First-principles data

Q: What does r2SCAN with HSE06 band edges give for a TaSi₂/Si(111) stack, with S segregated at the interface (remark: this method failed its lab check)?
A: The barrier height ΦBn is 0.35 eV and the barrier height ΦBp is 0.77 eV.

Task: estimate the r2SCAN meta-GGA result for a TiSe/Si(110) stack.
Answer: interface energy 1.37 J/m^2

Q: What does r2SCAN+rVV10 with HSE06 band edges give for a KBr(100) [Fm-3m]/GaSb(110) [F-43m] heterostructure?
A: The VBO (KBr − GaSb) is -2.94 eV and the CBO (KBr − GaSb) is 1.96 eV.

Q: What does r2SCAN+rVV10 give for ZnS(10-10) [P6₃mc] [4H polytype] on a Zr₂N₂S(10-10) [P6₃/mmc] substrate?
A: The work per unit area to separate the interface into two free surfaces is 1.17 J/m^2, the d_min (film–substrate) is 2.03 Å and the interface dipole is 0.61 eV.

Task: estimate the r2SCAN+rVV10 result for Pm-3m Cu3Au(110) on Pbcm CaNb2O4(010).
Answer: d_min (film–substrate) 2.87 Å and interface dipole 2.24 eV

Task: estimate the r2SCAN+rVV10 result for Rh(111) [Fm-3m] on a SrCaGe(001) [Pnma] substrate (remark: this method failed a lab check: work of separation).
Answer: work per unit area to separate the interface into two free surfaces 2.56 J/m^2

Task: estimate the r2SCAN meta-GGA result for a largely disordered IrSc gate electrode on HfSiO₄, with 4.5 interfacial O atoms per nm² (remark: a learned potential made the glass).
Answer: work function Φ of the detached electrode 3.491 eV

Q: What does r2SCAN meta-GGA give for substitutional As on the Si site at the TiSi(010)/Si(110) interface (1.59×10¹⁴ per cm²) (remark: an idealized interface; this method failed its lab check)?
A: The barrier height for electrons (ΦB,n) is 0.31 eV and the p-type Schottky barrier height is 0.47 eV.